Calculations on Ba4CoNbO8 [Cmmm, No. 65] with r²SCAN yield a theoretical density of 6.21 g cm⁻³, a signed distance to the hull of all other phases (positive above) of -12 meV atom⁻¹ and a cohesive energy of the solid of 5.78 eV/atom.
Calculations on BiSc4Te3 [I4/mmm] with r²SCAN yield a theoretical density of 6.19 g cm⁻³, a signed distance to the hull of all other phases (positive above) of 60 meV atom⁻¹, a cohesive energy of the solid of 4.32 eV/atom and a density of states at the Fermi level of 0.64 per eV per atom.
With r2SCAN+rVV10, we obtain for Lu2OsIr3 [P63/mmc] a theoretical density of 18.09 g cm⁻³, a signed distance to the hull of all other phases (positive above) of -2 meV atom⁻¹, a cohesive energy of the solid of 7.53 eV/atom and a density of states at the Fermi level of 0.81 per eV per atom.
With r²SCAN, we obtain for smithsonite (ZnCO3) a theoretical density of 4.46 g cm⁻³, a signed distance to the hull of all other phases (positive above) of -100 meV atom⁻¹ and a cohesive energy of the solid of 5.10 eV/atom. Experiment gives it a density of 4.35 g/cm³ (smithsonite, mean specific gravity of gem material).
Calculations on MnZr8Ge7O32 [C2, No. 5] with HSE06 yield a theoretical density of 6.01 g cm⁻³ and a signed distance to the hull of all other phases (positive above) of 25 meV atom⁻¹.
With r2SCAN+rVV10, we obtain for Sc4SbS3 [P6_3/mmc, No. 194] a theoretical density of 4.31 g cm⁻³, a signed distance to the hull of all other phases (positive above) of 33 meV atom⁻¹, a cohesive energy of the solid of 5.49 eV/atom and a density of states at the Fermi level of 0.52 per eV per atom.
Calculations on MgPd2Ag [I4/mmm] with r²SCAN yield a theoretical density of 9.06 g cm⁻³, a signed distance to the hull of all other phases (positive above) of 2 meV atom⁻¹, a cohesive energy of the solid of 3.64 eV/atom and a density of states at the Fermi level of 0.28 per eV per atom.
With r²SCAN, we obtain for Mg2Ge2As3P [C2] a theoretical density of 3.90 g cm⁻³, a signed distance to the hull of all other phases (positive above) of 12 meV atom⁻¹ and a cohesive energy of the solid of 3.26 eV/atom.
With r²SCAN, we obtain for MgCr2Se4 [Fd-3m] a theoretical density of 4.80 g cm⁻³, a signed distance to the hull of all other phases (positive above) of -17 meV atom⁻¹ and a cohesive energy of the solid of 3.72 eV/atom.
Calculations on Hf8GeSi7 [P-1] with r²SCAN yield a theoretical density of 10.32 g cm⁻³, a signed distance to the hull of all other phases (positive above) of 3 meV atom⁻¹, a cohesive energy of the solid of 6.30 eV/atom and a density of states at the Fermi level of 0.19 per eV per atom.
Calculations on GeSiTe3 [R-3, No. 148] with r2SCAN+rVV10 yield a theoretical density of 5.53 g cm⁻³, a signed distance to the hull of all other phases (positive above) of 7 meV atom⁻¹, a cohesive energy of the solid of 3.33 eV/atom and a density of states at the Fermi level of 0.38 per eV per atom.
With r2SCAN+rVV10, we obtain for Dy2AsS [Pmmn, No. 59] a theoretical density of 8.00 g cm⁻³, a signed distance to the hull of all other phases (positive above) of 3 meV atom⁻¹ and a density of states at the Fermi level of 0.29 per eV per atom.
With r2SCAN+rVV10, we obtain for AgCuCdSiS4 [I-4, No. 82] a theoretical density of 4.50 g cm⁻³, a signed distance to the hull of all other phases (positive above) of 10 meV atom⁻¹ and a cohesive energy of the solid of 3.81 eV/atom.
Calculations on half-Heusler TiNiSn with r2SCAN+rVV10 yield a theoretical density of 7.34 g cm⁻³, a signed distance to the hull of all other phases (positive above) of -135 meV atom⁻¹ and a cohesive energy of the solid of 5.03 eV/atom. As measured, TiNiSn (F-43m) has a density of 7.14 g/cm³ (AgAsMg type, powder, X-ray density).
With rev-vdW-DF2, we obtain for CrGeTe3 [R-3, No. 148] a theoretical density of 6.03 g cm⁻³ and a signed distance to the hull of all other phases (positive above) of 19 meV atom⁻¹. When it is measured, the density is 6.091 g/cm³ (trigonal, 293 K, calculated from X-ray cell).
Calculations on BiCrO3 [Pnma, No. 62] with r²SCAN yield a theoretical density of 8.83 g cm⁻³, a signed distance to the hull of all other phases (positive above) of 22 meV atom⁻¹ and a cohesive energy of the solid of 4.70 eV/atom. Experiment gives BiCrO3 (perovskite, C2/c) a density of 8.715 g/cm³ (from unit-cell volume).